Calculated properties

Q: What does PBE give for Ga_Si (site 1 of 2) in Mn3Fe3Si2 in #187 (Ga doping level: 16.7%)?
A: The electronic density of states near the Fermi level (within about 0.4 eV) is 1.045 states/eV per atom, the near-E_F spin polarization is 0.38 %, the total spin moment per cell is 25.69 μ_B and the largest local spin magnetic moment μ_spin is 1.495 μ_B.

Q: What does r2SCAN give for BaAu5 in #191 (remark: doubtful)?
A: The electronic density of states near the Fermi level (within about 0.4 eV) is 0.342 states/eV per atom.

Q: What does optB88-vdW give for a neutral P vacancy (site 1 of 2) in Fe2P in P-62m (27-atom cell) (remark: doubtful)?
A: The electronic density of states near the Fermi level (within about 0.4 eV) is 0.880 states/eV per atom and the near-E_F spin polarization is -32.12 %.

Task: estimate the PBE result for As substituting for P in In2PSb in R3m (1 in 7).
Answer: electronic density of states near the Fermi level (within about 0.4 eV) 0.072 states/eV per atom

Q: What does TPSS give for Sb_Ir in IrS2 in #205 (Sb doping level: 12.5%)?
A: The electronic density of states near the Fermi level (within about 0.4 eV) is 0.584 states/eV per atom.

Q: What does PBE+D3 give for In2Ga4AsN5 in Cm?
A: The electronic density of states near the Fermi level (within about 0.4 eV) is 0.058 states/eV per atom.

Q: What does PBEsol give for V substituting for Mo (next to 8 Al and 4 Cu) in Mo2CuAl5 in P4/mmm (25% V) (remark: doubtful)?
A: The electronic density of states near the Fermi level (within about 0.4 eV) is 0.320 states/eV per atom.

Task: estimate the PBE result for HfZrCrN3 in #156.
Answer: electronic density of states near the Fermi level (within about 0.4 eV) 0.336 states/eV per atom, near-E_F spin polarization -11.31 % and largest local spin magnetic moment μ_spin 2.125 μ_B